First-principles data

Crystal  Symmetry  Case  Theory  Remark  Result
bare Ru(0001) slab  -  F atom (in F5Mo; bonded to Mo, and to Ru of the surface; F-Mo 1.98 Å, F-surface Ru 2.17 Å; one of 2 alike) of the adsorbed product of the step MoF6 → MoF5* + F*, adsorbed at a surface density of 0.99 × 10¹⁴ per cm²  r2SCAN+rVV10  the product may have lower forms  vertical position with respect to the top non-H surface atom prior to adsorption 2.2 Å
zinc-blende CdS  F-43m  B interstitial  DD-RSH-CAM  -  shortest B–S separation, defect charge +3 1.83 Å; shortest B–S separation, defect charge +1 1.66 Å; shortest B–S separation, defect charge 0 1.71 Å
adsorbed CH₃CHCHC(CH₃)O on Co/Si-terminated CoSi₂(110)  -  -  rev-vdW-DF2  -  minimum adsorbate–surface C–Co distance 2.15 Å; minimum adsorbate–surface C–Si distance 1.94 Å; minimum adsorbate–surface O–Si distance 1.69 Å; r_max(C–C), adsorbate-internal bonds 1.52 Å; internal C-O bond length of the adsorbate 1.44 Å
clean W(110) vs. amorphous SiO₂ with 4.1 OH/nm²  -  initial uptake of (cyclopentadienyl)tris(dimethylamido)hafnium after the inhibitor 1,3-dimethylimidazol-2-ylidene (100 Pa; a full layer wherever it stays), precursor supplied at 10 Pa  transition-state theory on r2SCAN+rVV10 (no better than guessing on published processes)  this method missed its lab check on sticking probabilities; first steps on ideal surfaces, not a film's selectivity; one patch of a glass that a learned potential made; the slab has a lower form; this approach missed its lab check on selectivity; uptake on SiO2 may be too high; uptake on W(110) is rough  log10[uptake rate on W(110) / uptake rate on SiO₂] at 150 °C -22.4; log10[uptake rate on W(110) / uptake rate on SiO₂] at 250 °C -20.3; log10[uptake rate on W(110) / uptake rate on SiO₂] at 350 °C -18.7
Al(CH3CH(CH2)CH3)2(N(CH3)2) adsorbed on Al-terminated Al3Ti(110)  -  -  detailed balance with unit sticking on optB88-vdW//rev-vdW-DF2  the same calculation in rev-vdW-DF2 missed its lab check on binding energies  log10 of the desorption rate constant in s⁻¹ at 200 °C -0.7; log10 of the desorption rate constant in s⁻¹ at 300 °C 2.7; log10 of the desorption rate constant in s⁻¹ at 400 °C 5.2
the gas-phase ligand exchange WCl6 + Al(CH3)3 → W(CH3)Cl5 + Al(CH3)2Cl  -  -  transition-state theory with Eckart tunneling on PW6B95-D3(BJ)//ωB97X-D3(BJ)  not checked against measurements  log10 k_HPL at 100 °C (k in cm³/molecule/s) -22.4; log10 k_HPL at 200 °C (k in cm³/molecule/s) -20.8; log10 k_HPL at 300 °C (k in cm³/molecule/s) -19.7; log10 k_HPL at 400 °C (k in cm³/molecule/s) -18.9
ZnGaInO₄  P2/m  Pt-on-Ga substitution, cation-ordered structure, lowest-energy configuration for each charge state  DD-r2SCAN  not checked against measurements  relaxation volume for q = +1, E_F at the VBM 7.1 Å³; V_rel (q = +1, E_F = CBM) 10.8 Å³; strain derivative of the defect formation energy, dE_f/dε, for biaxial tension in the (001) plane, q = +1, E_F at the VBM -26 meV/%; strain sensitivity of the charged-state formation energy at the VBM, q = +1, uniaxial tensile stress along [100], signed per unit tensile strain 61 meV/%
N_O with added H near the a-HfO₂/a-In₃GaZn₂O₈ interface  -  6.4 Å deep in a-In₃GaZn₂O₈, measured from interface 1  HSE06  one site in one model; includes a wider rearrangement of the stack; the passivant doesn't stay bonded at the defect; not checked against measurements  H binding energy at fixed charge state q = +3 (free-atom reference, positive = bound) 3.99 eV; H binding energy at fixed charge state q = +1 (free-atom reference, positive = bound) 3.68 eV; energy required to remove the H atom to a free atom, with the Fermi level at the VBM of amorphous In₃GaZn₂O₈ 5.44 eV; detachment energy of hydrogen as a free atom when the Fermi level lies at midgap of amorphous In₃GaZn₂O₈ 4.31 eV
c-BP  -  Mo-on-B substitution, net charge -1 e  PBEsol  from a small supercell, whose images affect the defect strongly  on-site IFC of Mo (isotropic) 27.9 eV/Å²
addition MoOF₄(g) + SiH₄(g) → Mo(SiH₃)(OH)F₄(g)  -  -  transition-state theory with Eckart tunneling on PBE0-D3(BJ)//ωB97X-D3(BJ)  not checked against measurements; may be far slower at low pressure  log10 k_HPL at 100 °C (k in cm³/molecule/s) -42.1; log10 k_HPL at 200 °C (k in cm³/molecule/s) -36.1; log10 k_HPL at 300 °C (k in cm³/molecule/s) -32.0; log10 k_HPL at 400 °C (k in cm³/molecule/s) -29.1
fully strained GaP epilayer on (001)-oriented silicon  -  mean line of the regular P atoms inside the GaP in a stack  PBEsol on HSE06 geometries  one small model of the interface  site-to-site standard deviation of the initial-state P 2p binding energy shift 0.01 eV
gas-phase electron-impact dissociative ionization CF₃SO₃H + e⁻ → F⁺ + CF₂SO₂OH + 2e⁻  -  parent molecule: trifluoromethanesulfonic acid  r2SCAN-D4//ωB97X-D3(BJ)  not checked against measurements  thermodynamic threshold energy at 0 K 22.62 eV
BN  F-43m  Zn on B's site, in its lowest form at each charge  DD-r2SCAN  not checked against measurements  transition level ε(-/0) measured from the VBM 1.18 eV; pressure derivative of the (0/-1) level position above the valence-band maximum 2 meV/GPa; d[E_C − ε(0/-1)]/dP 1 meV/GPa
bare Mo(110) versus methylated amorphous SiO2 (a model of SiOCH), with 2.8 Si-CH3 and 1.4 OH per nm²  -  initial uptake of MoO2Br2 with no inhibitor, precursor at 10 Pa  transition-state theory on r2SCAN+rVV10 (no better than guessing on published processes)  this method missed its lab check on sticking probabilities; first steps on ideal surfaces, not a film's selectivity; one patch of a glass that a learned potential made; the slab may have a lower form; this approach missed its lab check on selectivity; uptake on Mo(110) may be too high  log10[uptake rate on Mo(110) / uptake rate on SiOCH] at 250 °C 6.5; log10[uptake rate on Mo(110) / uptake rate on SiOCH] at 400 °C 6.2; log10[uptake rate on Mo(110) / uptake rate on SiOCH] at 550 °C 5.9
the gas-phase dissociation AsF3 → AsF2 + F  -  -  CCSD(T)//ωB97X-D3(BJ)  not checked against measurements  D_0 5.04 eV
rutile GeO₂  -  Na interstitial, growth conditions chosen to minimise the dopant's formation energy, Na chemical potential -1.99 eV referenced to the element  r2SCAN with HSE06 band edges  a lower state may be missing; not checked against measurements  formation energy (charge +1, Fermi level at VBM) 1.41 eV; defect formation energy E^f for a mid-gap Fermi level 3.29 eV
the reaction CH3N(CH3)CH2CN(CH3)CH3* → CH3N(CH3)CCH2* + N(CH3)2* on NiAl(110)  -  -  non-spin-polarized r2SCAN+rVV10//rev-vdW-DF2  the same calculation in rev-vdW-DF2 missed its lab check; these minima needn't be the lowest  intrinsic forward barrier from the minimum immediately before the transition state 0.752 eV; intrinsic reverse barrier from the local minimum adjoining the transition state on the product side 0.586 eV
aqueous cleavage of the Si-Si bond of Si(NH2)3-SiH3 (a cluster model of silicon-rich nitride) by HF  -  plus 3 explicit H2O, etchant conc. 1 M, proceeding associatively  PBE0-D3(BJ)/SMD//B3LYP-D4  this method missed its lab check; probably overstates the barrier, as another protonated group would leave first  ΔG‡(25 °C, largest rise from reactants or any earlier minimum, incl. off-path) 68.8 kJ/mol; log10 of the reaction rate per bond in 1/s from the Eyring equation at 25 °C with 1 M etchant 0.7
InGaZnO4 (R3m) with Hf on 11.1% of the In sites (1.4×10²¹ cm⁻³)  -  crystal with Ga and Zn in separate layers, periodic array of neutral dopants, at the undoped r2SCAN lattice, a competing form, site symmetry m  r2SCAN  not checked against measurements  energy relative to the preferred form with site symmetry m 0.00 eV; mean radius R_1 of the first coordination shell of Hf 2.103 Å; length of the shortest bond to hafnium 2.098 Å; longest bond distance from Hf to its first coordination shell 2.108 Å; displacement of the Hf atom from its ideal lattice site 0.08 Å
the reaction cyclo[CCHCHCHCH]* + O* → cyclo[CCCHCHCH]* + OH* on Mo(111)  -  -  rev-vdW-DF2  -  d_TS(C-H), breaking bond 1.35 Å; H···O distance in the TS geometry (bond making) 1.35 Å; modulus of the imaginary harmonic frequency of the transition structure on a rigid slab 1315 1/cm; net Bader charge of the adsorbate at the transition state -2.05 e; E_ZPE(TS) − E_ZPE(IS) -0.14 eV
cyclo[C(CH2)CHCHCHCH] adsorbed on Ni-terminated δ-Ni2Si(100) (axes b < a < c)  -  -  detailed balance with unit sticking on RPBE//rev-vdW-DF2  the same calculation in rev-vdW-DF2 missed its lab check on binding energies  log10 of the desorption rate constant in s⁻¹ at 200 °C 4.3; log10 of the desorption rate constant in s⁻¹ at 300 °C 6.7; log10 of the desorption rate constant in s⁻¹ at 400 °C 8.3
adsorbed SiHN(CH₃)₂ on Si-terminated tetragonal MoSi₂(112)  -  -  rev-vdW-DF2  the surface itself rearranges  minimum adsorbate–surface N–Si distance 1.88 Å; minimum Si-Si bond length between adsorbate and surface 2.51 Å; minimum adsorbate–surface Si–Mo distance 2.65 Å; internal C-N bond length of the adsorbate 1.48 Å; internal N-Si bond length of the adsorbate 2.03 Å; internal Si-H bond length of the adsorbate 1.50 Å
the reaction CH2NC(CH3)NC* → CHNC(CH3)NC* + H* on Ni(111)  -  -  optB88-vdW//rev-vdW-DF2  the same calculation in rev-vdW-DF2 missed its lab check  activation energy from the adsorbed reactant 0.62 eV
amorphous HfO2 with 6.7 OH per nm²  -  reaction C4H10N* + H* → BuNH2 at a full inhibitor layer of butylamine (bound by BuNH2 + OH* → C4H10N* + H2O; 4.2 per nm²), 1.19 nm² cell  transition-state theory on rev-vdW-DF2//r2SCAN+rVV10  r2SCAN+rVV10 missed its lab check on layers' densities and losses; one patch of a glass that a learned potential made  Arrhenius activation energy in the forward direction at 250 °C 0.57 eV; log10[k₊ (s⁻¹)] for the forward reaction at 250 °C 7.1; log k_b (base 10, backward reaction, s⁻¹) at 250 °C 8.9; E_a for desorption of the gaseous product (Arrhenius, 250 °C) 0.69 eV; log10 k_des (k_des in s⁻¹) for the gaseous product at 250 °C 11.4
beta-Si3N4  P63/m  Y on Si's site, charge 0, spin 1/2, about Cs symmetry, nucleus: Si with 4 N at 1.70 to 1.73 Å, 1.73 Å from the atom with the most spin  DD-PBE0 on HSE06 geometries  -  site spin magnetisation (Voronoi-cell integration) 0.006 electrons
Si(100)-(2×1), with one Br on each dimer atom  -  band of the Si-Br stretch of Br bonded to Si (mixed with the motion of the slab's own bonds; 8 modes per cell), 1.2 nm² cell  rev-vdW-DF2  not checked against measurements; less sure, as it couples to atoms that were held  IR intensity per cell with the field normal to the surface 45 km/mol
the first intermediate in the aqueous cleavage of the Si-N bond of Si(OH)3-NHSiF3 (a cluster model of silicon nitride) by HF with H3O⁺  -  3 further explicit waters, etchant at 1 mol/L, its parts already together, associative path; at this point: adduct  ωB97M-V/SMD//B3LYP-D4  -  WBI(Si–N_leaving) 0.70; IAO charge on the central Si atom 1.91 e; IAO charge q(N) of the leaving atom -1.21 e; Wiberg index of the Si–F bond just formed 0.50
ordered Hf₀.₅Zr₀.₅O₂  Pc  pair made of an O monovacancy and a Hf monovacancy, ordered alloy, ground-state structure in each charge state  HSE06  not checked against measurements  transition level ε(3-/2-) measured from the VBM 5.01 eV; pressure derivative of the (-2/-3) level position above the valence-band maximum 7 meV/GPa; d[E_C − ε(-2/-3)]/dP 4 meV/GPa
aqueous [Mn(HO2)(OH)(H2O)4]  -  octahedral, sextet, ligand bound by 1 O, protonated at O; ligand, in any protonation state: peroxide  B3LYP-D4/C-PCM with no outer waters  -  highest harmonic vibrational frequency 3836 1/cm
corundum (Al₂O₃)  -  pair made of a H interstitial and a Ga-on-Al substitution, net charge +1 e  r2SCAN  such values missed their lab check  O 1s binding energy shift relative to defect-free bulk in the initial-state approximation (single atom 0.9 Å from the defect centre) 2.28 eV; O 1s binding energy shift relative to defect-free bulk in the initial-state approximation (single atom 1.8 Å from the defect centre) 0.66 eV; O 1s binding energy shift relative to defect-free bulk in the initial-state approximation (single atom 2.2 Å from the defect centre) 0.78 eV; O 1s binding energy shift relative to defect-free bulk in the initial-state approximation (single atom 2.3 Å from the defect centre) 0.64 eV; initial-state ΔE_B(O 1s), defective minus perfect crystal, for a single atom 2.6 Å from the defect centre (lower signed value of 2 site types there) 0.43 eV; oxygen 1s initial-state chemical shift in binding energy, referenced to the perfect lattice and averaged over the 2 atoms in the higher-valued of 2 distinct sets lying 2.6 Å from the centre of the defect 0.74 eV
α-cristobalite SiO₂(101) terminated by 4.9 non-geminal single silanol groups per nm²  -  reaction Mg-O-H* + HfCl4 → Mg-O-HfCl3* + HCl (next cycle's ligand exchange; following O-H* + MgCp2 → O-Mg(C5H5)* + CpH and then O-Mg(C5H5)* + H2O → O-Mg(OH)* + CpH; the grafted Mg is bonded to two O and one OH of the surface), 1.63 nm² surface cell  transition-state theory on r2SCAN+rVV10  this method missed its lab check on barriers; other bonds change too; the products lie above the transition state; the reference surface relaxed to a lower form  log10(k/s⁻¹) from the adsorbed state at 100 °C -11.2; log10(k/s⁻¹) from the adsorbed state at 200 °C -6.0; log10(k/s⁻¹) from the adsorbed state at 300 °C -2.5; log10(k/s⁻¹) from the adsorbed state at 400 °C -0.1
amorphous oxide with a metal composition of In:Ga:Zn = 2:1:3  -  O atom (bonded to 1 In, 1 Ga and 2 Zn; 3.06 Å from the defect) at interstitial H (charge -1; as H on metal; nearest metals Zn at 1.6 Å, Zn at 1.9 Å, Zn at 2.8 Å, Zn at 3.0 Å and In at 3.1 Å)  HSE06 on r2SCAN geometries  such values missed their lab check; a learned potential made the glass; the structure isn't a minimum in HSE06; usually not the lowest form at this charge  ¹⁷O quadrupolar coupling constant C_Q -2.66 MHz